Calculated properties

Q: What does r²SCAN give for the Ru-O pair (Ru on Cu's site and interstitial O) in copper (Fm-3m, No. 225) (108-site supercell, pair separation 3.09 Å, 3 common host neighbors, O coordinated by 6 Cu)?
A: The excess relaxation volume of the pair over the two separated defects combined is -0.4 Å³, the greatest distance moved by a host atom is 0.21 Å, the Ru Bader charge is -0.24 e, the nearest Ru–Cu separation is 2.53 Å, the displacement of Ru from the ideal lattice site is 0.04 Å and the O Bader charge is -1.13 e.